Q: What does DFT-HSE06 give for AlGaN5Sc3 (space group P1)?
A: The mean distance from Sc to its 4 nearest neighbours is 2.091 Å.

Task: estimate the DFT-HSE06 result for Ag2ScGaSSe3 (space group P1).
Answer: mean distance from Sc to its 4 nearest neighbours 2.546 Å

Q: What does DFT-HSE06 give for GaScAl3N5 (space group P1)?
A: The mean distance from Sc to its 4 nearest neighbours is 2.074 Å.